Computed values

[transition-state theory on HSE06-D3(BJ)//r2SCAN+rVV10] otherwise clean Ge(111)-2×2 with adatoms, reaction F* + H* → HF(g) (recombinative desorption) at an adatom and the nearest rest atom (Ge-F and Ge-H), 1.66 nm² cell (remark: r2SCAN+rVV10 missed its lab check on barriers): log10 of the rate constant in s⁻¹ at 300 °C = 0.9, log10 of the rate constant in s⁻¹ at 400 °C = 2.8, log10 of the rate constant in s⁻¹ at 500 °C = 4.1